First-principles data

| crystal | case | theory | Bader charge of the reacting Co atom at the transition state [e] | Bader charge of the reacting Hf atom at the transition state [e] | Bader charge of the reacting Cl atom at the transition state [e] |
|---|---|---|---|---|---|
| Co(0001), with a full layer of H in fcc hollows | reaction HfCl4 → HfCl3* + Cl*, 0.84 nm² cell | r²SCAN+rVV10 | 0.33 | 2.30 | -0.55 |